DFT results

Task: estimate the PET-OMat-S (machine-learned potential) result for the (10-11) surface of AuAg2 (P-3m1) (12.0 Å film).
Answer: E_surf 0.7 J/m2

Q: What does PBE+D3(BJ) give for a neutral niobium vacancy defect (VNb) in MoNbS4 (P-3m1) (36-atom supercell)?
A: The average displacement of first-nearest-neighbor atoms away from the defect site is -0.049 angstrom and the maximum atomic displacement in the host lattice is 0.064 angstrom.

Task: estimate the r²SCAN result for a neutral silicon-on-carbon antisite defect (Si_C) (next to 4 V) in VSiC2 (P3m1) (vs. pure elements, 32 atoms/cell).
Answer: ΔE_f 2.8 eV

Task: estimate the GGA-PBE result for a neutral N vacancy (site 5 of 5) in HfZr6C2N5 (P1) (28-atom cell, from the pure elements).
Answer: ΔE_f 3.0 eV

Task: estimate the GGA-PBE result for tellurium incorporated on the sulfur sublattice (TeS) (site 2 of 3) in a sheet of ordered GeS1.5Se0.5 (sublattice concentration 1/18) (remark: doubtful).
Answer: E_vac − E_VBM 6.0 eV

Q: What does GGA-PBEsol give for the (101) surface of θ-Al2Cu (I4/mcm) (3.8 Å film)?
A: The E_surf is 1.4 J/m2.

Q: What does PET-OMat-S (machine-learned potential) give for the (010) Sn2CuAu surface (Imm2) (15.7 Å slab)?
A: The E_surf is 0.9 J/m2.

Q: What does HSE06@PBE give for an atomically thin sheet of GaLiCl4 (C2/m) (N = 3 layers)?
A: The electron affinity (EA) is 4.2 eV.